First-principles data

1. HfTiSe4, sheet, +0.75% biaxial strain in its plane: DFT (PBE) ionisation energy 5.33 eV
2. ordered Ta1.5Nb1.5Br8 in Cm, +1% biaxial strain in the (001) plane: rev-vdW-DF2 elastic strain energy 1.977 meV atom⁻¹, direction-averaged in-plane stress σip (positive for tension) 1.213 GPa
3. alpha-quartz silica, +1% biaxial strain in the (0001) plane: non-SCC DFTB (tight binding) elastic strain energy 0.572 meV atom⁻¹, direction-averaged in-plane stress σip (positive for tension) 0.731 GPa
4. CoAg in Pm-3m: DFT (PBE) magnetic moment 0.84 Bohr magnetons per atom